Computed values

Compound	Case	Functional	Remark	Enthalpy of mixing from the two-dimensional end members PdNb$_2$S$_6$ and PdTa$_2$S$_6$ of the same structure type [meV atom⁻¹]
PdTaNbS6	sheet	r2SCAN	doubtful: it includes the strain energy of another functional's geometry	-0.003